Computed values

- monoclinic Cl1 O1 Sr1 (C2/m): MN15-L mean electron mass 1.00 electron masses
- tetragonal Au1 Ga1 Se2 (I-42d): HISS calculated smallest direct gap 0.594 eV
- monoclinic silver nickelate (AgNiO2) (C2/m): hybrid DFT (HSE06) density of states within about 0.4 eV of the Fermi level 0.417 states/eV per atom
- tetragonal Ag1 Au2 Ba1 Ca1 (I-4m2): DFT (r2SCAN) resistivity at 300 K 19.7 μΩ cm
- tetragonal Fe1 Hf1 Ni1 Si2 (I-4m2): MACE-MPA-0 (machine-learned potential) (remark: without LO-TO splitting) top optical phonon 463 cm⁻¹
- orthorhombic In1 N2 Sc1 (Pmmn), uniaxially strained by -3% along [001], zero transverse strain: DD-r2SCANH calculated smallest direct gap 3.462 eV
- tetragonal Mg1 N1 Rh1 (P42/mmc): hybrid DFT (HSE06) volume 13.2 Å³ per atom
- orthorhombic Al1 Ga4 Sb5 (Imm2): MACE-MPA-0 (machine-learned potential) energy of formation -0.16 eV per atom
- cubic Nb3 Ru1 (Fm-3m), P = 15 GPa: OFR2 density of states within about 0.2 eV of the Fermi level 0.516 states/eV per atom, mean Fermi velocity 5.800 10⁵ m/s
- monoclinic Cr1 Nb1 O6 Sr2 (C2/m), P = 2 GPa: MACE-MPA-0 (machine-learned potential) (remark: not the ground state) lowest optical phonon at the zone centre (negative if imaginary) 44.23 cm⁻¹
- monoclinic Al1 Ga1 N4 Sc2 (C2/m): PET-MAD-S 1.6 (machine-learned potential) volume 10.0 Å³ per atom
- monoclinic Mg1 O8 P2 Sn1 (C2/m): DFT-PBEsol lowest optical phonon at the zone centre (negative if imaginary) 143.4 cm⁻¹, mean electronic relative permittivity 3.107, mean lattice thermal conductivity at 300 K 6.963 W/(m K), mean lattice thermal conductivity at 300 K with a single isotope of each element 7.045 W/(m K), long-wavelength refractive index (mean over directions) 1.763
- tetragonal Fe2 Mn1 N1 Zn1 (P4/mmm), biaxial ε∥ = +1%, (110) plane: DFT (r2SCAN) lowest optical phonon at the zone centre (negative if imaginary) 139.5 cm⁻¹
- rhombohedral Ni1 Si4 Ta1 (R-3m): r2SCAN+rVV10 energy of formation -0.21 eV per atom
- Sn4ZnPbS2Te4 (Cm): DFT-PBEsol (remark: doubtful) lattice constant a 22.77 Å
- cubic C1 Mg1 Zr3 (Pm-3m): DFT-PBEsol bulk modulus 127 GPa